Formula; Case; Method; Remark; Quadrupole interaction constant C_Q of the ⁷¹Ga nucleus [MHz]
amorphous-phase InGaZnO4; Ga atom (bonded to 4 O at 1.82 to 1.88 Å) (the lower in coupling of 2 such), defect-free, melt-quenched sample 1; HSE06 on r²SCAN geometries; "such values missed their lab check; a learned potential made the glass"; 10.6